Computed values

amorphous SiO2 with 4.1 OH per nm², band of the bend of OH bonded to Si (one mode per cell) at the reacting site before the step O-H* + (O)2HfCl2* → (O)3HfCl* + HCl (earlier: HfCl4 binds at O-H and loses Cl as HCl, then the grafted group loses Cl as HCl to another O-H), 1.5 nm² cell / r2SCAN+rVV10 (remark: one small patch, and a learned potential made the glass) / band composition (share of the assigned motion) 77 %